First-principles data

Q: What does HSE06 on r2SCAN geometries give for an O atom (bonded to 1 In, 1 Ga and 1 Zn at 1.80 to 2.17 Å) in reduced-density amorphous InGaZnO$_{4}$ (ρ = 5.53 g cm⁻³) (pristine, quenched model 1) (remark: such values missed their lab check; a learned potential made the glass)?
A: The quadrupole coupling C_Q of ¹⁷O is 5.70 MHz.